[r2SCAN with HSE06 band edges] ordered Sc0.125Al0.875N (Cm), point defect W_i, an ordered alloy, in the growth that favours it most, with chemical potentials relative to the elements of 0 eV for W (remark: a lower state may be missing; an unsure finite-size correction; not checked against measurements): charge-state -4 formation energy (E_F at the VB maximum) = 30.81 eV
[r2SCAN with HSE06 band edges] ordered Ga0.75Al0.25P (P-43m), point defect Ta_Ga, an ordered alloy, in the growth that favours it most, with chemical potentials relative to the elements of -1 eV for Ta and 0 eV for Ga (remark: not checked against measurements): charge-state +2 formation energy (E_F at the VB maximum) = 1.64 eV, charge-state +1 formation energy (E_F at the VB maximum) = 2.08 eV, charge-state 0 formation energy (E_F at the VB maximum) = 3.10 eV, charge-state -1 formation energy (E_F at the VB maximum) = 5.29 eV, formation energy ΔE_f with the Fermi level at the center of the bandgap = 3.10 eV
[r2SCAN+rVV10 with HSE06 band edges] ordered GeSe0.25S0.75 (P-1), point defect Si_i, an ordered alloy, in the growth that favours it most, with chemical potentials relative to the elements of -1.06 eV for Si (remark: a lower state may be missing; not checked against measurements): charge-state -2 formation energy (E_F at the VB maximum) = 4.73 eV, formation energy ΔE_f with the Fermi level at the center of the bandgap = 3.11 eV
[r2SCAN with HSE06 band edges] ordered In0.25Al0.75P (P-43m), point defect Mo_i, an ordered alloy, in the growth that favours it most, with chemical potentials relative to the elements of -0.66 eV for Mo (remark: a lower state may be missing; the defect may not keep this charge in a larger cell; an unsure finite-size correction; not checked against measurements): charge-state +4 formation energy (E_F at the VB maximum) = 2.65 eV
[r2SCAN with HSE06 band edges] silicon carbodiimide nitride (Aea2), point defect Sc_C, with chemical potentials relative to the elements of -4.75 eV for Sc and 0 eV for C (remark: the host itself is unstable; the chemical potentials are unsure; not converged with the cell's size; not checked against measurements): charge-state +2 formation energy (E_F at the VB maximum) = 2.05 eV, charge-state +1 formation energy (E_F at the VB maximum) = 3.65 eV, charge-state 0 formation energy (E_F at the VB maximum) = 5.31 eV, charge-state -1 formation energy (E_F at the VB maximum) = 8.22 eV, charge-state -2 formation energy (E_F at the VB maximum) = 12.69 eV, formation energy ΔE_f with the Fermi level at the center of the bandgap = 5.31 eV
[r2SCAN with HSE06 band edges] ordered Ga0.25Al0.75P (P-43m), point defect Rh_Al, an ordered alloy, in the growth that favours it most, with chemical potentials relative to the elements of -1.3 eV for Rh and -1.03 eV for Al (remark: an unsure finite-size correction; not checked against measurements): charge-state -3 formation energy (E_F at the VB maximum) = 9.37 eV
[r2SCAN with HSE06 band edges] ordered ZnSe0.25S0.75 (P-43m), point defect Ru_i, an ordered alloy, in the growth that favours it most, with chemical potentials relative to the elements of 0 eV for Ru (remark: a lower state may be missing; not checked against measurements): charge-state +2 formation energy (E_F at the VB maximum) = 0.71 eV, charge-state +1 formation energy (E_F at the VB maximum) = 1.98 eV, charge-state 0 formation energy (E_F at the VB maximum) = 3.97 eV, charge-state -1 formation energy (E_F at the VB maximum) = 6.80 eV, formation energy ΔE_f with the Fermi level at the center of the bandgap = 3.50 eV
[HSE] bixbyite dysprosium oxide, point defect Ag_i, with the pure elements as reservoirs (remark: a lower state may be missing; the guest may have taken a host atom's site; the guest's 4f shell is frozen; not checked against measurements): charge-state -1 formation energy (E_F at the VB maximum) = 9.62 eV
[r2SCAN with HSE06 band edges] CaF2 (Fm-3m), interstitial Cl, in the growth that favours it most, with chemical potentials relative to the elements of -1.2 eV for Cl (remark: a lower state may be missing; the guest may have taken a host atom's site; an unsure finite-size correction; not checked against measurements): charge-state +3 formation energy (E_F at the VB maximum) = -0.07 eV
[HSE] hafnon (hafnium silicate), point defect Pt_Si, with the pure elements as reservoirs (remark: a hybrid suits this metal reservoir poorly; not checked against measurements): charge-state -2 formation energy (E_F at the VB maximum) = 18.51 eV, charge-state -4 formation energy (E_F at the VB maximum) = 28.84 eV
[HSE] HfO2 (Pca21), S on O's site, on the 4a site with 3 Hf + 1 O neighbours at a mean 2.21 Å, with the pure elements as reservoirs (remark: an unsure finite-size correction; not checked against measurements): charge-state +6 formation energy (E_F at the VB maximum) = -4.48 eV
[r2SCAN+rVV10 with HSE06 band edges + a polaron self-interaction correction] rhombohedral Bi2Se3, Bi-site Ce, for atomic reservoirs at Δμ(Ce) = 0 eV and Δμ(Bi) = 0 eV, zero being the pure element (remark: not checked against measurements): charge-state 0 formation energy (E_F at the VB maximum) = -4.08 eV, formation energy ΔE_f with the Fermi level at the center of the bandgap = -4.08 eV
[r2SCAN with HSE06 band edges] rhombohedral barium titanate, point defect Si_i, in the growth that favours it most, with chemical potentials relative to the elements of -0.38 eV for Si (remark: a lower state may be missing; not checked against measurements): charge-state +4 formation energy (E_F at the VB maximum) = -7.80 eV, charge-state +2 formation energy (E_F at the VB maximum) = -2.15 eV, formation energy ΔE_f with the Fermi level at the center of the bandgap = 0.12 eV
[r2SCAN with HSE06 band edges] α-tellurium dioxide (P41212), point defect Se_O, in the growth that favours it most, with chemical potentials relative to the elements of -0.02 eV for Se and -1.58 eV for O (remark: not checked against measurements): charge-state +3 formation energy (E_F at the VB maximum) = -2.12 eV, charge-state +2 formation energy (E_F at the VB maximum) = -1.21 eV, charge-state +1 formation energy (E_F at the VB maximum) = 0.62 eV, charge-state 0 formation energy (E_F at the VB maximum) = 1.74 eV, charge-state -1 formation energy (E_F at the VB maximum) = 5.52 eV, charge-state -2 formation energy (E_F at the VB maximum) = 8.29 eV
[r2SCAN with HSE06 band edges] ferroelectric lithium niobate, point defect Pt_Li, in the growth that favours it most, with chemical potentials relative to the elements of 0 eV for Pt and -3.24 eV for Li (remark: not checked against measurements): charge-state +3 formation energy (E_F at the VB maximum) = -7.07 eV, charge-state +2 formation energy (E_F at the VB maximum) = -3.68 eV, charge-state +1 formation energy (E_F at the VB maximum) = -0.46 eV, charge-state 0 formation energy (E_F at the VB maximum) = 3.29 eV, charge-state -1 formation energy (E_F at the VB maximum) = 6.27 eV, charge-state -2 formation energy (E_F at the VB maximum) = 11.10 eV
[r2SCAN with HSE06 band edges] ZrSiO4 (I41/amd), Ir on Si's site, in the growth that favours it most, with chemical potentials relative to the elements of -0.66 eV for Ir and -7.11 eV for Si (remark: an unsure finite-size correction; not converged with the cell's size; not checked against measurements): charge-state -5 formation energy (E_F at the VB maximum) = 28.02 eV
[r2SCAN with HSE06 band edges] cubic perovskite strontium titanate, point defect Mn_i, in the growth that favours it most, with chemical potentials relative to the elements of 0 eV for Mn (remark: a lower state may be missing; an unsure finite-size correction; not checked against measurements): charge-state +7 formation energy (E_F at the VB maximum) = -6.02 eV
[r2SCAN with HSE06 band edges] B-Nb2O5 (C2/c), Co on Nb's site, in the growth that favours it most, with chemical potentials relative to the elements of -1.77 eV for Co and -7.36 eV for Nb (remark: not checked against measurements): charge-state +5 formation energy (E_F at the VB maximum) = -1.95 eV, charge-state +4 formation energy (E_F at the VB maximum) = -0.95 eV, charge-state +3 formation energy (E_F at the VB maximum) = -0.25 eV, charge-state +2 formation energy (E_F at the VB maximum) = 1.07 eV, charge-state +1 formation energy (E_F at the VB maximum) = 2.08 eV, charge-state 0 formation energy (E_F at the VB maximum) = 3.26 eV
[r2SCAN with HSE06 band edges] α-gallium oxide (R-3c), point defect Ag_i, in the growth that favours it most, with chemical potentials relative to the elements of 0 eV for Ag (remark: a lower state may be missing; not checked against measurements): charge-state +2 formation energy (E_F at the VB maximum) = 1.02 eV, charge-state +1 formation energy (E_F at the VB maximum) = 3.01 eV, formation energy ΔE_f with the Fermi level at the center of the bandgap = 5.33 eV
[r2SCAN+rVV10 with HSE06 band edges + a polaron self-interaction correction] zinc-blende cadmium telluride (F-43m), point defect Sb_Te, in the growth that favours it most, with chemical potentials relative to the elements of 0 eV for Sb and -0.87 eV for Te (remark: not checked against measurements): charge-state 0 formation energy (E_F at the VB maximum) = 0.95 eV
[r2SCAN+rVV10 with HSE06 band edges] wurtzite cadmium sulfide (P63mc), point defect Mn_Cd, in the growth that favours it most, with chemical potentials relative to the elements of -0.76 eV for Mn and 0 eV for Cd (remark: the defect may not keep this charge in a larger cell; not checked against measurements): charge-state +2 formation energy (E_F at the VB maximum) = 0.68 eV
[r2SCAN+rVV10 with HSE06 band edges] GaAlSb2 (P-4m2), Ir on Al's site, an ordered alloy, in the growth that favours it most, with chemical potentials relative to the elements of -1.59 eV for Ir and -0.48 eV for Al (remark: not checked against measurements): charge-state -1 formation energy (E_F at the VB maximum) = 4.13 eV, charge-state -2 formation energy (E_F at the VB maximum) = 5.25 eV, charge-state -3 formation energy (E_F at the VB maximum) = 6.90 eV
[r2SCAN+rVV10 with HSE06 band edges] ordered Mg0.5Zn0.5Se (P-4m2), point defect Co_Mg, an ordered alloy, in the growth that favours it most, with chemical potentials relative to the elements of 0 eV for Co and -2.31 eV for Mg (remark: the defect may not keep this charge in a larger cell; not checked against measurements): charge-state +2 formation energy (E_F at the VB maximum) = 0.17 eV
[r2SCAN+rVV10 with HSE06 band edges] alpha-As2Te3 (C2/m), interstitial Si, in the growth that favours it most, with chemical potentials relative to the elements of -0.28 eV for Si (remark: a lower state may be missing; the guest may have taken a host atom's site; not checked against measurements): charge-state +2 formation energy (E_F at the VB maximum) = 0.13 eV, formation energy ΔE_f with the Fermi level at the center of the bandgap = 0.90 eV